DFT results

Calculations on CuPt-ordered InGaSb2 (space group R3m, rhombohedral) (under biaxial strain of +2% in the (0001) plane) with GGA-PBEsol yield a cell length a of 4.557 Å, a c of 21.68 Å, a crystallographic density D_x of 5.468 g/cm^3, a mean NN distance of 2.714 Å, a distance from antimony to the closest atom in its first coordination shell of 2.652 Å and a largest Sb–ligand distance in the first coordination shell of 2.823 Å.